DFT results

crystal & symmetry & system & theory & migration barrier for Ca by vacancies [eV] \\
\hline
podlesnoite (BaCa2C2O6F2) & - & - & r2SCAN (on a learned potential's structures, which DFT didn't relax again where its forces were small, with any size correction from that potential's own relaxations) & 1.82 \\
In2CaO4 & Fd-3m & ion: Ca, by: vacancy, directions: 1 & r2SCAN (on a learned potential's structures, which DFT didn't relax again where its forces were small, with any size correction from that potential's own relaxations) & 0.52 \\
double perovskite NbLuCa2O6 & - & - & r2SCAN (on a learned potential's structures, which DFT didn't relax again where its forces were small, with any size correction from that potential's own relaxations) & 2.66 \\